Compound & Space group & Case & Method & Remark & Result \\
\hline
La2Ag3InAl4 & P-4m2 & neutral Ag vacancy (5-fold site), 30-atom cell, from the pure elements & r2SCAN+rVV10+SOC & doubtful: it includes the strain energy of another functional's geometry & formation enthalpy 0.9 eV \\
Ti$_4$N$_2$AsSb & P$\bar{6}$m2 & O replacing N, substitution level 1/8 & LDA (VWN) & - & density of electronic states g(E) within roughly 0.4 eV on either side of the Fermi level 0.519 states/eV per atom \\
Ru$_3$Al$_2$Si & P2/m & - & DFT-PBEsol & - & calculated band gap 0.0 eV \\
Ba$_4$PdAu & C2/c & - & optB88-vdW & - & calculated band gap 0.0 eV \\
Cs$_2$Tl$_3$I$_2$Br$_3$ & C2/m & - & DFT-HSE06 & - & atomic volume 47 A^3/atom \\
Ge$_3$C & R$\bar{3}$m & - & BEEF-vdW & - & density of electronic states g(E) within roughly 0.2 eV on either side of the Fermi level 0.059 states/eV per atom \\
SrRuNiSi$_2$ & I$\bar{4}$m2 & Pd replacing Ni, substitution level 1/5 & SevenNet-l3i5 (machine-learned potential) & - & substitution energy E$_{sub}$ -0.4 eV \\
Hf$_3$MoRu$_2$ (1 1 0) surface & P4/mmm & thickness t = 11.4 Å & MS-B86bl & - & density of electronic states g(E) within roughly 0.2 eV on either side of the Fermi level 0.928 states/eV per atom \\
RhIn2 & P4/mmm & Co substituting for Rh, 1 in 8 & DFT-r2SCAN & - & unit-cell parameter a 4.582 angstrom; unit cell dimension c 2.988 angstrom; ⟨d$_{NN}$⟩ (dopant site, 10-fold coordination) 2.749 angstrom; change in cell volume per atom -1.085 % \\
Cs$_2$OsCl$_6$ (cesium hexachloroosmate(IV)) & Fm$\bar{3}$m & (1 1 1) facet, thickness t = 11.7 Å & AM05 & - & density of electronic states g(E) within roughly 0.2 eV on either side of the Fermi level 0.781 states/eV per atom; spin polarization near E$_F$ -99.98 %; maximum site-projected spin moment 1.379 Bohr magnetons \\
Hf$_3$CuGa$_3$ & C2/m & Ta replacing Hf (9-fold site), doped with 16.7% tantalum & SCAN+rVV10 & - & density of electronic states g(E) within roughly 0.4 eV on either side of the Fermi level 0.526 states/eV per atom \\
Ti$_2$MnIr$_2$NiAl$_2$ & P$\bar{4}$m2 & neutral vacancy on the Ir sublattice (site 1 of 2), 32-atom supercell, referenced to the pure elements & DFT-HSE06 & doubtful: it includes the strain energy of another functional's geometry & formation enthalpy 4.0 eV \\